Within r2SCAN+D3(BJ), ordered In$_{0.5}$Ga$_{0.5}$S (space group P3m1, #156) is found to have a calculated smallest direct gap of 1.484 eV. RbCa2Cl5 (space group Immm) was studied in SCAN+rVV10, where its ΔH$_{f}$ equals -2.7 eV per atom. Within DFT (PBEsol), Cd$_{2}$SSeTeZn (space group Cc, #9) is found to have a K$_{0}$ of 54 GPa. Nb$_{2}$S$_{3}$Se$_{3}$Sn (space group P3m1, #156) was studied in r2SCAN+D3(BJ), where its ΔH$_{f}$ equals -0.9 eV per atom.